Crystal, Space group, Theory, Remark, net magnetic moment μ [μB per atom]
Mg3(BO3)(CO3)(OH), C2, HSE06, -, 0.00
scheelite dysprosium vanadate, -, r2SCAN, 4f moments left out, 0.00
Mg2HfV, I4/mmm, r2SCAN, -, 0.00
TaSn, Pnma, r2SCAN, -, 0.00
MnSb2Se5, P21/c, r²SCAN+rVV10, the magnetic order is undecided, 0.40
palladium aluminate, P2_1/c, r2SCAN, -, 0.00
η-carbide Mo3Mn3C, -, PBEsol, -, 0.12
Pd5Te4, P21/c, r²SCAN+rVV10, -, 0.00
defect chalcopyrite mercury gallium selenide, -, r²SCAN+rVV10, -, 0.00
Ti3CTe, P4/nmm, r²SCAN+rVV10, the magnetic order is undecided, 0.24
BiPaO4, I4_1/amd, HSE06, -, 0.00
B5O3N3, Cc, r2SCAN, -, 0.00